DFT results

At the r2SCAN meta-GGA level, H in an interstitial position (H<sub>i</sub>) in AlNiSi [F-43m] shows an excess volume of the cell with one added H atom over the pristine cell of 2.8 Å³ and a difference in total cell magnetic moment (with minus without one interstitial H atom) of 0.00 μB.
At the r2SCAN+rVV10 level, interstitial H in B4AsP3 [P-43m] shows an excess volume of the cell with one added H atom over the pristine cell of 7.6 Å³ and a difference in total cell magnetic moment (with minus without one interstitial H atom) of 0.97 μB.
According to r2SCAN meta-GGA, H in an interstitial position (H<sub>i</sub>) in AlReSi [P4/nmm] has an excess volume of the cell with one added H atom over the pristine cell of 3.4 Å³ and a difference in total cell magnetic moment (with minus without one interstitial H atom) of 0.00 μB.
According to r2SCAN meta-GGA, H in an interstitial position (H<sub>i</sub>) in Al<sub>2</sub>As<sub>4</sub>MgSn [I-4] has an excess volume of the cell with one added H atom over the pristine cell of 15.0 Å³ and a difference in total cell magnetic moment (with minus without one interstitial H atom) of 0.00 μB.
According to r2SCAN meta-GGA, H in an interstitial position (H<sub>i</sub>) in BeN<sub>2</sub>W [R3m] has an excess volume of the cell with one added H atom over the pristine cell of 3.3 Å³ and a difference in total cell magnetic moment (with minus without one interstitial H atom) of 0.00 μB.
At the r2SCAN meta-GGA level, H in an interstitial position (H<sub>i</sub>) in Ga<sub>3</sub>Ge<sub>5</sub>Pt<sub>4</sub> [P-43m] shows an excess volume of the cell with one added H atom over the pristine cell of 7.7 Å³ and a difference in total cell magnetic moment (with minus without one interstitial H atom) of 0.00 μB.
According to r2SCAN meta-GGA, H in an interstitial position (H<sub>i</sub>) in GeMg<sub>2</sub>N<sub>4</sub>Sn [I-4] has an excess volume of the cell with one added H atom over the pristine cell of 8.9 Å³ and a difference in total cell magnetic moment (with minus without one interstitial H atom) of 0.00 μB.
At the r2SCAN+rVV10 level, H in an interstitial position (H<sub>i</sub>) in Ba<sub>2</sub>CdPSb [Cmc2<sub>1</sub>] shows an excess volume of the cell with one added H atom over the pristine cell of 2.8 Å³ and a difference in total cell magnetic moment (with minus without one interstitial H atom) of 0.00 μB.
According to r2SCAN+rVV10, interstitial H in C54 TiGe2 [Fddd] has an excess volume of the cell with one added H atom over the pristine cell of 3.5 Å³ and a difference in total cell magnetic moment (with minus without one interstitial H atom) of 0.00 μB.
According to r2SCAN+rVV10, H in an interstitial position (H<sub>i</sub>) in HfHg<sub>2</sub>Se<sub>2</sub> [P-3m1] (remark: with one Hg atom pushed out of its site) has an excess volume of the cell with one added H atom over the pristine cell of -0.3 Å³.
According to r2SCAN meta-GGA, H in an interstitial position (H<sub>i</sub>) in strontium zirconate (SrZrO<sub>3</sub>) [Pnma] has an excess volume of the cell with one added H atom over the pristine cell of 5.4 Å³ and a difference in total cell magnetic moment (with minus without one interstitial H atom) of 0.00 μB.
According to r2SCAN meta-GGA, H in an interstitial position (H<sub>i</sub>) in Mg<sub>2</sub>N<sub>4</sub>SiSn [I-42m] (remark: in a cell of 16 atoms) has an excess volume of the cell with one added H atom over the pristine cell of 7.6 Å³.